Simulation summary

compound & system & theory & remark & avg. bond length (cation layer no. 7 from the +P surface) [Å] & avg. bond length (cation layer no. 8 from the +P surface) [Å] & avg. bond length (cation layer no. 9 from the +P surface) [Å] & avg. bond length (cation layer no. 10 from the +P surface) [Å] \\
\hline
slab model of the orthorhombic Pca21 Hf$_{0.5}$Zr$_{0.5}$O$_2$ (111) surface (free-standing, 10 cation layers) & [001] polar axis, Hf and Zr on alternating atomic planes, coverage per 45 Å² of 1 OH⁻ (positive face) and 1 H⁺ (negative face) & r2SCAN+rVV10 & not checked against measurements & 2.140 & 2.139 & 2.139 & 2.119 \\